| Compound | System | Theory | Remark | Dissolution energy relative to bulk Re [eV] |
|---|---|---|---|---|
| Re atom inserted into amorphous Mo$_{2}$C | inserted into the largest voids, then relaxed, average over sites | r2SCAN | not checked against measurements; a learned potential made the glass | 1.27 |